LuNi4B [P6/mmm], r2SCAN structure
functional: PBEsol + Boltzmann transport with a constant mean free path
remark: not checked against measurements
[ρ(B) − ρ(0)]/ρ(0) (orbital, B ⊥ J, mean of three axes, Bλ = 100 T nm): 3.0 %
[ρ(B) − ρ(0)]/ρ(0) (orbital, B ⊥ J, mean of three axes, Bλ = 1000 T nm): 60 %
ordinary (orbital) longitudinal magnetoresistance averaged over three axes at a field–mean-free-path product of 100 T nm: 1.7 %
ordinary (orbital) longitudinal magnetoresistance averaged over three axes at a field–mean-free-path product of 1000 T nm: 29 %

Ni3Sn2 [Pnma], r2SCAN structure, axes b < a < c
functional: r²SCAN with spin–orbit coupling + Boltzmann transport with a constant mean free path
remark: not checked against measurements
[ρ(B) − ρ(0)]/ρ(0) (orbital, B ⊥ J, mean of three axes, Bλ = 100 T nm): 5.8 %
[ρ(B) − ρ(0)]/ρ(0) (orbital, B ⊥ J, mean of three axes, Bλ = 1000 T nm): 100 %
ordinary (orbital) longitudinal magnetoresistance averaged over three axes at a field–mean-free-path product of 100 T nm: 2.1 %
ordinary (orbital) longitudinal magnetoresistance averaged over three axes at a field–mean-free-path product of 1000 T nm: 30 %

LiMgAuSn [F-43m], r2SCAN structure
functional: LAK + Boltzmann transport with a constant mean free path
remark: not checked against measurements; the lattice has imaginary phonons at 295 K in one or more functionals
[ρ(B) − ρ(0)]/ρ(0) (orbital, B ⊥ J, mean of three axes, Bλ = 100 T nm): 2.2 %
[ρ(B) − ρ(0)]/ρ(0) (orbital, B ⊥ J, mean of three axes, Bλ = 1000 T nm): 74 %
ordinary (orbital) longitudinal magnetoresistance averaged over three axes at a field–mean-free-path product of 100 T nm: 1.8 %
ordinary (orbital) longitudinal magnetoresistance averaged over three axes at a field–mean-free-path product of 1000 T nm: 27 %

RuLuB4 [Pbam], structure optimized with r2SCAN, axes chosen so that b > a > c
functional: LAK + Boltzmann transport with a constant mean free path
remark: not checked against measurements
[ρ(B) − ρ(0)]/ρ(0) (orbital, B ⊥ J, mean of three axes, Bλ = 100 T nm): 1.1 %
[ρ(B) − ρ(0)]/ρ(0) (orbital, B ⊥ J, mean of three axes, Bλ = 1000 T nm): 38 %
ordinary (orbital) longitudinal magnetoresistance averaged over three axes at a field–mean-free-path product of 100 T nm: 0.25 %
ordinary (orbital) longitudinal magnetoresistance averaged over three axes at a field–mean-free-path product of 1000 T nm: 6.4 %

ScAu2In [Fm-3m], r2SCAN structure
functional: LAK + Boltzmann transport with a constant mean free path
remark: not checked against measurements
[ρ(B) − ρ(0)]/ρ(0) (orbital, B ⊥ J, mean of three axes, Bλ = 100 T nm): 1.5 %
[ρ(B) − ρ(0)]/ρ(0) (orbital, B ⊥ J, mean of three axes, Bλ = 1000 T nm): 43 %
ordinary (orbital) longitudinal magnetoresistance averaged over three axes at a field–mean-free-path product of 100 T nm: 1.1 %
ordinary (orbital) longitudinal magnetoresistance averaged over three axes at a field–mean-free-path product of 1000 T nm: 15 %

CaCu5 [P6/mmm], r2SCAN structure
functional: HSE06 + Boltzmann transport with a constant mean free path
remark: not checked against measurements
[ρ(B) − ρ(0)]/ρ(0) (orbital, B ⊥ J, mean of three axes, Bλ = 100 T nm): 3.0 %
[ρ(B) − ρ(0)]/ρ(0) (orbital, B ⊥ J, mean of three axes, Bλ = 1000 T nm): 54 %
ordinary (orbital) longitudinal magnetoresistance averaged over three axes at a field–mean-free-path product of 100 T nm: 1.4 %
ordinary (orbital) longitudinal magnetoresistance averaged over three axes at a field–mean-free-path product of 1000 T nm: 22 %

Ti2ZrO [Cmmm], structure optimized with r2SCAN, axes chosen so that b > a > c
functional: r²SCAN + Boltzmann transport with a constant mean free path
remark: not checked against measurements
[ρ(B) − ρ(0)]/ρ(0) (orbital, B ⊥ J, mean of three axes, Bλ = 100 T nm): 1.2 %
[ρ(B) − ρ(0)]/ρ(0) (orbital, B ⊥ J, mean of three axes, Bλ = 1000 T nm): 32 %
ordinary (orbital) longitudinal magnetoresistance averaged over three axes at a field–mean-free-path product of 100 T nm: 0.51 %
ordinary (orbital) longitudinal magnetoresistance averaged over three axes at a field–mean-free-path product of 1000 T nm: 15 %

TlHg [Pm-3m], r²SCAN geometry
functional: r²SCAN with spin–orbit coupling + Boltzmann transport with a constant mean free path
remark: not checked against measurements
[ρ(B) − ρ(0)]/ρ(0) (orbital, B ⊥ J, mean of three axes, Bλ = 100 T nm): 0.45 %
[ρ(B) − ρ(0)]/ρ(0) (orbital, B ⊥ J, mean of three axes, Bλ = 1000 T nm): 15 %
ordinary (orbital) longitudinal magnetoresistance averaged over three axes at a field–mean-free-path product of 100 T nm: 0.20 %
ordinary (orbital) longitudinal magnetoresistance averaged over three axes at a field–mean-free-path product of 1000 T nm: 5.4 %

CaPd2Al3 [P6/mmm], r2SCAN structure
functional: HSE06 + Boltzmann transport with a constant mean free path
remark: not checked against measurements
[ρ(B) − ρ(0)]/ρ(0) (orbital, B ⊥ J, mean of three axes, Bλ = 100 T nm): 8.3 %
[ρ(B) − ρ(0)]/ρ(0) (orbital, B ⊥ J, mean of three axes, Bλ = 1000 T nm): 130 %
ordinary (orbital) longitudinal magnetoresistance averaged over three axes at a field–mean-free-path product of 100 T nm: 3.4 %
ordinary (orbital) longitudinal magnetoresistance averaged over three axes at a field–mean-free-path product of 1000 T nm: 37 %

WTe2 [Pmn21], r2SCAN structure, axes a < b < c
functional: HSE06 + Boltzmann transport with a constant mean free path
remark: not checked against measurements; without dispersion, so weakly bound layers or chains may lie too far apart; its Fermi surface is small, so slight doping could change this greatly; this method found a gap on its coarse mesh, which may be false
[ρ(B) − ρ(0)]/ρ(0) (orbital, B ⊥ J, mean of three axes, Bλ = 100 T nm): 5.4 %
[ρ(B) − ρ(0)]/ρ(0) (orbital, B ⊥ J, mean of three axes, Bλ = 1000 T nm): 270 %
ordinary (orbital) longitudinal magnetoresistance averaged over three axes at a field–mean-free-path product of 100 T nm: 1.7 %
ordinary (orbital) longitudinal magnetoresistance averaged over three axes at a field–mean-free-path product of 1000 T nm: 14 %

Sn2Zr [Fddd], r2SCAN-relaxed structure, a < b < c
functional: PBEsol + Boltzmann transport with a constant mean free path
remark: not checked against measurements
[ρ(B) − ρ(0)]/ρ(0) (orbital, B ⊥ J, mean of three axes, Bλ = 100 T nm): 1.1 %
[ρ(B) − ρ(0)]/ρ(0) (orbital, B ⊥ J, mean of three axes, Bλ = 1000 T nm): 35 %
ordinary (orbital) longitudinal magnetoresistance averaged over three axes at a field–mean-free-path product of 100 T nm: 0.46 %
ordinary (orbital) longitudinal magnetoresistance averaged over three axes at a field–mean-free-path product of 1000 T nm: 13 %

Ta [Im-3m], r2SCAN structure
functional: LAK + Boltzmann transport with a constant mean free path
remark: not checked against measurements
[ρ(B) − ρ(0)]/ρ(0) (orbital, B ⊥ J, mean of three axes, Bλ = 100 T nm): 0.15 %
[ρ(B) − ρ(0)]/ρ(0) (orbital, B ⊥ J, mean of three axes, Bλ = 1000 T nm): 9.4 %
ordinary (orbital) longitudinal magnetoresistance averaged over three axes at a field–mean-free-path product of 100 T nm: 0.062 %
ordinary (orbital) longitudinal magnetoresistance averaged over three axes at a field–mean-free-path product of 1000 T nm: 2.4 %

Al4Pt13Y6 [Im-3m], r²SCAN geometry
functional: LAK + Boltzmann transport with a constant mean free path
remark: not checked against measurements
[ρ(B) − ρ(0)]/ρ(0) (orbital, B ⊥ J, mean of three axes, Bλ = 100 T nm): 3.4 %
[ρ(B) − ρ(0)]/ρ(0) (orbital, B ⊥ J, mean of three axes, Bλ = 1000 T nm): 65 %
ordinary (orbital) longitudinal magnetoresistance averaged over three axes at a field–mean-free-path product of 100 T nm: 2.0 %
ordinary (orbital) longitudinal magnetoresistance averaged over three axes at a field–mean-free-path product of 1000 T nm: 29 %

Au3Lu [Pmmn], at the r2SCAN equilibrium geometry, lattice constants ordered a < c < b
functional: LAK + Boltzmann transport with a constant mean free path
remark: not checked against measurements
[ρ(B) − ρ(0)]/ρ(0) (orbital, B ⊥ J, mean of three axes, Bλ = 100 T nm): 2.6 %
[ρ(B) − ρ(0)]/ρ(0) (orbital, B ⊥ J, mean of three axes, Bλ = 1000 T nm): 63 %
ordinary (orbital) longitudinal magnetoresistance averaged over three axes at a field–mean-free-path product of 100 T nm: 1.1 %
ordinary (orbital) longitudinal magnetoresistance averaged over three axes at a field–mean-free-path product of 1000 T nm: 17 %

CsCl-type RhTi, r²SCAN geometry
functional: r²SCAN + Boltzmann transport with a constant mean free path
remark: not checked against measurements; the lattice has imaginary phonons at 295 K in one or more functionals
[ρ(B) − ρ(0)]/ρ(0) (orbital, B ⊥ J, mean of three axes, Bλ = 100 T nm): 0.85 %
[ρ(B) − ρ(0)]/ρ(0) (orbital, B ⊥ J, mean of three axes, Bλ = 1000 T nm): 23 %
ordinary (orbital) longitudinal magnetoresistance averaged over three axes at a field–mean-free-path product of 100 T nm: 0.36 %
ordinary (orbital) longitudinal magnetoresistance averaged over three axes at a field–mean-free-path product of 1000 T nm: 9.4 %

IrYSi3 [I4mm], r²SCAN geometry
functional: HSE06 + Boltzmann transport with a constant mean free path
remark: not checked against measurements
[ρ(B) − ρ(0)]/ρ(0) (orbital, B ⊥ J, mean of three axes, Bλ = 100 T nm): 0.80 %
[ρ(B) − ρ(0)]/ρ(0) (orbital, B ⊥ J, mean of three axes, Bλ = 1000 T nm): 27 %
ordinary (orbital) longitudinal magnetoresistance averaged over three axes at a field–mean-free-path product of 100 T nm: 0.24 %
ordinary (orbital) longitudinal magnetoresistance averaged over three axes at a field–mean-free-path product of 1000 T nm: 8.3 %

PtYGe [Pnma], r²SCAN geometry, b < a < c setting
functional: LAK + Boltzmann transport with a constant mean free path
remark: not checked against measurements
[ρ(B) − ρ(0)]/ρ(0) (orbital, B ⊥ J, mean of three axes, Bλ = 100 T nm): 2.4 %
[ρ(B) − ρ(0)]/ρ(0) (orbital, B ⊥ J, mean of three axes, Bλ = 1000 T nm): 50 %
ordinary (orbital) longitudinal magnetoresistance averaged over three axes at a field–mean-free-path product of 100 T nm: 1.4 %
ordinary (orbital) longitudinal magnetoresistance averaged over three axes at a field–mean-free-path product of 1000 T nm: 24 %

La2CCl [R-3m], r²SCAN geometry
functional: HSE06 + Boltzmann transport with a constant mean free path
remark: not checked against measurements
[ρ(B) − ρ(0)]/ρ(0) (orbital, B ⊥ J, mean of three axes, Bλ = 100 T nm): 0.27 %
[ρ(B) − ρ(0)]/ρ(0) (orbital, B ⊥ J, mean of three axes, Bλ = 1000 T nm): 17 %
ordinary (orbital) longitudinal magnetoresistance averaged over three axes at a field–mean-free-path product of 100 T nm: 0.095 %
ordinary (orbital) longitudinal magnetoresistance averaged over three axes at a field–mean-free-path product of 1000 T nm: 5.4 %

IrMo2B2 [Pnnm], structure optimized with r2SCAN, axes chosen so that b > a > c
functional: HSE06 + Boltzmann transport with a constant mean free path
remark: not checked against measurements
[ρ(B) − ρ(0)]/ρ(0) (orbital, B ⊥ J, mean of three axes, Bλ = 100 T nm): 2.5 %
[ρ(B) − ρ(0)]/ρ(0) (orbital, B ⊥ J, mean of three axes, Bλ = 1000 T nm): 50 %
ordinary (orbital) longitudinal magnetoresistance averaged over three axes at a field–mean-free-path product of 100 T nm: 1.0 %
ordinary (orbital) longitudinal magnetoresistance averaged over three axes at a field–mean-free-path product of 1000 T nm: 16 %

Sn2Ga3Ni5 [Cmcm], at the r2SCAN equilibrium geometry, lattice constants ordered a < c < b
functional: r²SCAN with spin–orbit coupling + Boltzmann transport with a constant mean free path
remark: not checked against measurements
[ρ(B) − ρ(0)]/ρ(0) (orbital, B ⊥ J, mean of three axes, Bλ = 100 T nm): 3.6 %
[ρ(B) − ρ(0)]/ρ(0) (orbital, B ⊥ J, mean of three axes, Bλ = 1000 T nm): 70 %
ordinary (orbital) longitudinal magnetoresistance averaged over three axes at a field–mean-free-path product of 100 T nm: 1.6 %
ordinary (orbital) longitudinal magnetoresistance averaged over three axes at a field–mean-free-path product of 1000 T nm: 21 %

Os2La [P6_3/mmc], r²SCAN geometry
functional: r²SCAN with spin–orbit coupling + Boltzmann transport with a constant mean free path
remark: not checked against measurements
[ρ(B) − ρ(0)]/ρ(0) (orbital, B ⊥ J, mean of three axes, Bλ = 100 T nm): 1.4 %
[ρ(B) − ρ(0)]/ρ(0) (orbital, B ⊥ J, mean of three axes, Bλ = 1000 T nm): 44 %
ordinary (orbital) longitudinal magnetoresistance averaged over three axes at a field–mean-free-path product of 100 T nm: 0.35 %
ordinary (orbital) longitudinal magnetoresistance averaged over three axes at a field–mean-free-path product of 1000 T nm: 8.7 %

Lu3BC3 [Cmcm], r2SCAN-relaxed structure, a < b < c
functional: LAK + Boltzmann transport with a constant mean free path
remark: not checked against measurements
[ρ(B) − ρ(0)]/ρ(0) (orbital, B ⊥ J, mean of three axes, Bλ = 100 T nm): 1.4 %
[ρ(B) − ρ(0)]/ρ(0) (orbital, B ⊥ J, mean of three axes, Bλ = 1000 T nm): 45 %
ordinary (orbital) longitudinal magnetoresistance averaged over three axes at a field–mean-free-path product of 100 T nm: 0.16 %
ordinary (orbital) longitudinal magnetoresistance averaged over three axes at a field–mean-free-path product of 1000 T nm: 2.2 %

Cu2LaSi2 [I4/mmm], r²SCAN geometry
functional: LAK + Boltzmann transport with a constant mean free path
remark: not checked against measurements
[ρ(B) − ρ(0)]/ρ(0) (orbital, B ⊥ J, mean of three axes, Bλ = 100 T nm): 0.71 %
[ρ(B) − ρ(0)]/ρ(0) (orbital, B ⊥ J, mean of three axes, Bλ = 1000 T nm): 24 %
ordinary (orbital) longitudinal magnetoresistance averaged over three axes at a field–mean-free-path product of 100 T nm: 0.49 %
ordinary (orbital) longitudinal magnetoresistance averaged over three axes at a field–mean-free-path product of 1000 T nm: 19 %

NbNiB2 [Pnma], r2SCAN structure, axes b < a < c
functional: r²SCAN with spin–orbit coupling + Boltzmann transport with a constant mean free path
remark: not checked against measurements
[ρ(B) − ρ(0)]/ρ(0) (orbital, B ⊥ J, mean of three axes, Bλ = 100 T nm): 3.1 %
[ρ(B) − ρ(0)]/ρ(0) (orbital, B ⊥ J, mean of three axes, Bλ = 1000 T nm): 70 %
ordinary (orbital) longitudinal magnetoresistance averaged over three axes at a field–mean-free-path product of 100 T nm: 0.59 %
ordinary (orbital) longitudinal magnetoresistance averaged over three axes at a field–mean-free-path product of 1000 T nm: 9.1 %